First-principles data

* gaseous AlMe2(CH2SiMe3), name: dimethyl(trimethylsilylmethyl)aluminium: ωB97X-D3(BJ) shortest center-to-ligand Al-C distance 1.945 Å, largest Al–C separation between centre and ligand 1.958 Å, bond angle ∠(C–Al–C) 120 degrees
* MgO (Fm-3m), B on Mg's site, neutral, 1 unpaired electron, B relaxed off the site, 1e20 defects/cm³: PBEsol (partly with r2SCAN force constants) + T-matrix and Boltzmann transport (remark: the same calculation in r2SCAN missed its lab check; leaves out scattering by the defect's spin or reorientation) mode-averaged phonon-defect scattering rate at ν = 2 THz 0.72 ns⁻¹, mode-averaged phonon-defect scattering rate at ν = 3 THz 3.7 ns⁻¹, mode-averaged phonon-defect scattering rate at ν = 4 THz 13 ns⁻¹, mode-averaged phonon-defect scattering rate at ν = 6 THz 140 ns⁻¹, mode-averaged phonon-defect scattering rate at ν = 8 THz 140 ns⁻¹, mode-averaged phonon-defect scattering rate at ν = 12 THz 200 ns⁻¹
* diamond cubic Si (Fd-3m), B on Si's site next to interstitial Cu, in its lowest form at each charge: DD-r2SCAN defect relaxation volume for q = 0 -10.7 Å^3, strain derivative of the formation energy in charge state 0 under tensile biaxial strain in the (001) plane 83 meV/%, strain derivative of the defect formation energy for uniaxial stress along [110] (tensile strain positive), charge state 0, minimum over defect orientations 34 meV/%, strain derivative of the defect formation energy for uniaxial stress along [110] (tensile strain positive), charge state 0, maximum over defect orientations 44 meV/%
* amorphous WO3 surface bearing 4.1 OH groups per square nanometer, a model of the native oxide on W metal, reaction [C4H12NSi]H* + MoO2Cl2 → [C4H12NSi]MoO2Cl* + HCl at a full inhibitor layer of bis(dimethylamino)dimethylsilane (bound by SiMe2(NMe2)2 + 2 H* → SiC4H13N* + C2H7N; 2.0 per nm²), 1.46 nm² surface unit cell: ωB97M-V//r2SCAN+rVV10 (remark: not checked against measurements; from a constrained structure, not a true saddle; one patch of a glass that a learned potential made; other bonds change too; the reference layer relaxed to a lower form) ETS − E(separated reactants) 0.18 eV, activation barrier relative to the adsorbed state 1.10 eV
* isolated neutral Tc–La atom pair, lowest-lying state found, classical elastic scattering, repulsive part of the interaction, La initially at rest, vs. Tc lab kinetic energy: scalar-relativistic r2SCAN (remark: not checked against measurements) nuclear stopping cross-section εn at an incident energy of 170 eV 413 eV Å², nuclear stopping cross-section εn at an incident energy of 511 eV 845 eV Å², nuclear stopping cross-section εn at an incident energy of 1705 eV 1620 eV Å², nuclear stopping cross-section εn at an incident energy of 5115 eV 2640 eV Å²
* amorphous In-Ga-Zn oxide (In:Ga:Zn = 10:1:1), O atom (bonded to 3 In; 3.46 Å from the defect) at an O vacancy (charge +2; the missing O was bonded to 3 In; nearest metals In at 2.1 Å, In at 2.3 Å, In at 2.5 Å, In at 2.9 Å and In at 3.4 Å): DFT (r2SCAN) (remark: such values missed their lab check; a learned potential made the glass) electric quadrupole coupling constant C_Q of the O-17 nucleus 5.33 MHz, η (EFG) 0.25
* β-Ga2O3(100) slab in vacuum (6 cation layers, bulk space group C2/m), indices based on a 12.2 × 3.0 × 5.8 Å unit cell, 2×1 supercell, coverage of 2 HF per 35 Å² on each side: r2SCAN+rVV10 (remark: not checked against measurements) average bond distance of surface fluorine coordinated by 1 cation 1.85 Å, avg. Bader charge of surface F (1-fold cation-coordinated) -0.76 e, mean cation–F bond length for 3-coordinate F at the surface 2.17 Å, average Bader charge on surface F atoms bonded to 3 cations -0.79 e, mean cation–O bond length for 3-coordinate O at the surface 1.90 Å, average Bader charge on surface O atoms bonded to 3 cations -1.29 e
* hydroxylated monoclinic HfO2(-111) surface (2.3 terminal OH/nm², 2.3 bridging OH/nm²), surface O atom (bonded to 2 H and 2 Hf; donating an H bond to O; 0.5 Å below the adsorbate-free surface's top heavy atom) beside reacted SOCl2 (split into ClOS (on Hf and O) and Cl (on Hf)), coverage 0.76 × 10¹⁴ cm⁻²: HSE06 ΔSCF on r2SCAN+rVV10 geometries (remark: its lab check passed, but had no case like this; other products may be lower) O 1s BE (vs. E_vac of the adsorbate-free surface, one-point calibration to experiment) 539.57 eV, O 1s chemical shift referenced to the substrate's own O 1s line 4.38 eV
* layered hexagonal GaN alloyed with Ca and Ge (16.7% and 16.7% of the cation sublattice, respectively), flat layers imposed, zero external stress, random alloy modelled by one Ga32Ca8Ge8N48 SQS: r2SCAN+rVV10 (remark: the same calculation in HSE06 missed its lab check) calculated band gap Eg (counting any defect levels) 1.1 eV
* a free-standing (100) film of 5 cation layers cut from monoclinic (P21/c) Hf0.5Zr0.5O2, Hf and Zr in alternate planes, bare: r2SCAN+rVV10 (remark: not checked against measurements) separation of cation layers 1 and 2 (layer 1 at the face with the higher vacuum level) 2.201 Å, separation of cation layers 2 and 3 (layer 1 at the face with the higher vacuum level) 2.796 Å, separation of cation layers 3 and 4 (layer 1 at the face with the higher vacuum level) 2.214 Å, separation of cation layers 4 and 5 (layer 1 at the face with the higher vacuum level) 2.736 Å
* W on Zr's site in amorphous Zr41Si11N48, mean over sites: DFT (r2SCAN) (remark: not checked against measurements; a learned potential made the glass; some hops don't start from their lowest state; sites were chosen for an easy hop of the host's atom) barrier to jump into a neighbouring Zr vacancy 1.99 eV
* rutile TiO2 supercell (8 formula units) containing 1 oxygen vacancy and 2 Al substituting for Ti, lowest arrangement found, (110) film strained 50% of the way to the lattice of MoO2, space group Cm, the ideal rutile cell's axes a ≤ b, single domain at 0 K and fixed strain: DFT (LDA) (remark: the same calculation in r2SCAN+rVV10 missed its lab check; the cell is polar, so this may be a frozen ferroelectric's response; undoped rutile TiO2 comes out much too soft) mean static dielectric constant ε0 65.8, total (electronic + ionic) out-of-plane dielectric constant 51.8, a-axis static dielectric constant 47.5, static dielectric tensor component εbb 47.5, static εr along c 102